Computed values

SiH3CH3 at Ni-terminated Ni2Si(100) (δ phase, b < a < c axis convention) precovered by 2.9 PF3 per nm² (lateral cell area: 1.05 nm²) was studied in rev-vdW-DF2 (remark: it may split as it lands), where its shortest bond from adsorbate Si to surface Ni equals 2.31 Å, its shortest bond from adsorbate H to surface Ni equals 1.54 Å, its C-H bond length within the adsorbate equals 1.10 Å, its C-Si bond length within the adsorbate equals 1.87 Å and its longest Si-H bond length within the adsorbate equals 1.82 Å.